Simulation summary

formula, space group, case, functional, result
ScGeIO6, P312, on the lattice of ScPbIO6, LDA, onset of the high-absorption region (α ≥ 10/μm) 2.748 eV; reflectance at 589 nm 19.65 %; 589 nm refractive index 2.589; absorption index k at 589 nm 0.092; 193 nm refractive index 1.758; absorption index k at 193 nm 1.173
Hf₃TiP₄, P2/c, -, PBEsol, atomic volume 17 Å3/atom